Calculated properties

HSE06 gives a neutral Sn vacancy in YPdSn [P31m] (27-atom cell, from the pure elements) (remark: doubtful: it includes the strain energy of another functional's geometry) an E_form of 2.6 eV.

HSE06 predicts that Ca4Ag2ZnGa (11-20) [R-3m] (5.1 Å film) has a density of states within about 0.2 eV of the Fermi energy of 0.649 states/eV per atom.